DFT results

* LaIr2SiGe in I212121: PET-MAD-S 1.6 (machine-learned potential) bulk modulus 135 GPa
* MnCo2Sn in P4/mmm, Ge-on-Sn substitution (Ge_Sn), 25% Ge: PBEsol+DMFT largest lasting moment of a d shell in the paramagnet 3.481 μB, largest instantaneous moment of a d shell 3.643 μB
* Mg2Ru2Sn, (100) surface slab, about 10 Å thick (on the ordered crystal's own axes), with Ag for the outermost Mg: DFT (PBEsol) density of states within about 0.2 eV of the Fermi level 0.901 states/eV per atom, spin polarisation near the Fermi level -10.67 %, largest spin moment on one atom 0.428 μB
* In2Ga2PSb3 in Amm2: DFT (PBEsol) volume 29.2 Å³/atom
* BeCu2Cl4 in I-42m: M06-SX hole mass (harmonic mean over directions) 1.649 m_e
* Al7P4As3 in P1, neutral P interstitial, 28-atom cell: SCAN+rVV10 net spin moment of the cell 1 μB, largest spin moment on one atom 0.170 μB
* Mg5AgZn2 in I4/mcm: DFT (PBEsol) bulk modulus 51 GPa
* Y2Pd2Al in P4/mbm: hybrid DFT (HSE06) computed band gap 0.00 eV
* Sb2S3, neutral Sb-on-S antisite (2-fold site) in a sheet, 30-atom cell: HSE03 computed widest gap near the Fermi level 0.924 eV, computed gap between filled and empty levels 0.924 eV, net spin moment of the cell 1 μB, largest spin moment on one atom 0.320 μB
* Mg2V2O7 in P-1, As-on-O substitution (As_O) (site 2 of 7), 3.57% As: PBEsol+U net spin moment of the cell 2.999 μB, largest spin moment on one atom 1.065 μB
* GeSi5 in P2/c, neutral Si vacancy (site 2 of 3), 48-atom cell, Ge-rich: hybrid DFT (HSE06) (remark: doubtful: it includes the strain energy of another functional's geometry) defect formation energy 4.07 eV
* Sc4RhPd2Ga in R-3m, Al substituting for Ga, 1 in 4: DFT (PBEsol) substitution energy 0.46 eV